Task: estimate the HSE06+D3(BJ) result for a neutral Se-on-Te antisite defect (site 3 of 3) in Sb2SeTe2 (P-1) (30 atoms per supercell, pure elements as reference) (remark: doubtful: it includes the strain energy of another functional's geometry).
Answer: formation energy -0.15 eV

Task: estimate the r2SCAN meta-GGA result for In replacing Ga (9-fold site) in Nb5Ga4 (P6_3/mcm) (site fraction 1/16).
Answer: substitution energy 1.01 eV

Q: What does r²SCAN+D3(BJ) give for Ga2Al3O8(100) surface (C2/m) (slab thickness = 4.5 Å)?
A: The vacuum work function is 6.62 eV.

Q: What does WC give for Hf substituting for Zr in AgFeZr2F11 (C2/m) (1 in 4)?
A: The net spin magnetic moment per cell is 8 μB and the largest local spin magnetic moment μ_spin is 3.668 μB.

Q: What does EAM (force field) give for PtAu2 (P-3m1)?
A: The volume per atom is 17.6 A^3/atom.

Q: What does r2SCAN meta-GGA give for vanadium replacing Nb in alpha-NbPd3 (site fraction 1/9)?
A: The density of electronic states g(E) within roughly 0.4 eV on either side of the Fermi level is 0.486 states/eV per atom, the DOS spin polarization near EF is 9.06 %, the net spin magnetic moment per cell is 1.918 μB and the largest local spin magnetic moment μ_spin is 2.042 μB.

Task: estimate the BEEF-vdW result for a neutral vacant La site (next to 3 As, 1 Se and 2 Te) in La6As3TeSe2 (P-1) (36 atoms per supercell, pure elements as reference) (remark: doubtful: it includes the strain energy of another functional's geometry).
Answer: formation energy 2.91 eV

Q: What does DFT-LDA give for Zn replacing In (site 3 of 3) in In3GaAs4 (P-4m2) (site fraction 1/12) (remark: doubtful)?
A: The net spin magnetic moment per cell is 0.457 μB and the largest local spin magnetic moment μ_spin is 0.077 μB.

Q: What does r²SCAN+SOC give for BaBi5(100) surface (Immm) (slab thickness = 5.1 Å)?
A: The calculated bandgap energy is 0.00 eV.

Task: estimate the Stillinger-Weber (force field) result for ZnCd5Se3S3 (Pm).
Answer: volume per atom 25.4 A^3/atom

Q: What does PBEsol+D3(BJ) give for a neutral Si-on-Sn antisite defect in GeSi3C3Sn (C2) (32 atoms per supercell, pure elements as reference) (remark: doubtful: it includes the strain energy of another functional's geometry)?
A: The formation energy is -0.75 eV.

Task: estimate the r²SCAN+D3(BJ) result for CaMg3Zn(010) surface (P2_1/m) (slab thickness = 6.4 Å) (remark: doubtful: it includes the strain energy of another functional's geometry).
Answer: surface formation energy 0.89 J/m^2